[PBEsol+D3] Al2SeS (space group R3m), sheet, 2 layers: calculated energy gap = 1.6 eV
[r²SCAN] ordered W₀.₅Mo₀.₅Ge₀.₇₅Si₁.₂₅ (space group Pm), point defect V_Mo⁰ (next to 5 Ge and 5 Si), relative to the pure elements, supercell of 24 atoms: energy of formation = 3.1 eV
[LDA] rock-salt LaSb (space group Fm-3m), neutral Sb vacancy, 32-atom cell, La-rich: energy of formation = 0.6 eV
[WC] CaIn2 (space group P63/mmc), under -2.4% of biaxial strain in the (0001) plane: density of electronic states g(E) within roughly 0.4 eV on either side of the Fermi level = 0.174 states/eV per atom
[PBEsol] Pb₄SnSe₅ (space group I4/mmm): Hill shear modulus = 30.21 GPa, Hill-averaged Young's modulus = 76.34 GPa, elastic constant C11 = 92.41 GPa, elastic constant C12 = 57.23 GPa, elastic constant C13 = 11.30 GPa, elastic constant C33 = 139.2 GPa
[PBE+D3] CuBi (space group P6₃/mmc): enthalpy of formation = 0.1 eV/atom
[MACE-MPA-0 (machine-learned potential)] Ru₃RhCo₂Al₆ (space group P2/m): compression modulus = 188 GPa
[r2SCAN+D3(BJ)] TaWS₃Se (space group P3m1), point defect Sb_S (site 2 of 3), 1 in every 12 substituted (remark: doubtful): c-axis length = 12.46 Å